First-principles data

Task: estimate the BEEF-vdW result for the point defect V_Al^× (next to 4 As) in monoclinic Al4NAs3 (space group C2, No. 5) (vs. pure elements, 48 atoms/cell) (remark: doubtful: it includes the strain energy of another functional's geometry).
Answer: formation enthalpy 1.83 eV

Q: What does r²SCAN give for the point defect C_i^× in monoclinic Y6GaAs2Se3 (space group C2/m, No. 12) (vs. pure elements, 36 atoms/cell)?
A: The formation enthalpy is 1.08 eV.

Task: estimate the PET-OMat-S (machine-learned potential) result for the point defect Li_Zr^× in monoclinic Rb2Li2ZrTe4 (space group C2, No. 5) (vs. pure elements, 36 atoms/cell).
Answer: formation enthalpy 2.20 eV

Q: What does PET-OMAD-S (machine-learned potential) give for a neutral Zn interstitial in Zn3Al2Sn3N8 (space group Pm) (32-atom cell, from the pure elements)?
A: The formation enthalpy is 0.28 eV.

Task: estimate the r2SCAN+D3(BJ) result for the point defect V_Se^× (site 1 of 5) in triclinic Sb2SnSe5 (space group P1, No. 1) (vs. pure elements, 32 atoms/cell).
Answer: formation enthalpy 1.27 eV

Q: What does PET-OMat-S (machine-learned potential) give for a neutral S interstitial in Mg3Zn5S8 (space group P3m1) (48-atom cell, from the pure elements)?
A: The formation enthalpy is 1.65 eV.

Task: estimate the r²SCAN result for the point defect V_As^× in triclinic AuSiAs (space group P1, No. 1) (vs. pure elements, 36 atoms/cell).
Answer: formation enthalpy 2.85 eV

Q: What does r2SCAN+D3(BJ) give for the point defect V_Zr^× in trigonal HfZrPtTe6 (space group P3m1, No. 156) (vs. pure elements, 36 atoms/cell)?
A: The formation enthalpy is 4.90 eV.

Task: estimate the r²SCAN result for a neutral Mn vacancy (next to 4 Co and 8 Ni) in Mn2CoNi5 (space group P4/mmm) (32-atom cell, from the pure elements).
Answer: formation enthalpy 2.51 eV

Q: What does HSE give for the point defect W_Mg^× in tetragonal Mg2WRh3 (space group P4/mmm, No. 123) (vs. pure elements, 24 atoms/cell) (remark: doubtful: it includes the strain energy of another functional's geometry)?
A: The formation enthalpy is 0.57 eV.

Q: What does MACE-MPA-0 (machine-learned potential) give for the point defect V_Ga^× (9-fold site) in tetragonal SrRhGa6 (space group P4/mmm, No. 123) (vs. pure elements, 32 atoms/cell)?
A: The formation enthalpy is 1.57 eV.

Q: What does optB88-vdW give for the point defect Hf_Nb^× in orthorhombic HfNb2IrO8 (space group Cmmm, No. 65) (vs. pure elements, 24 atoms/cell) (remark: doubtful: it includes the strain energy of another functional's geometry)?
A: The formation enthalpy is -2.28 eV.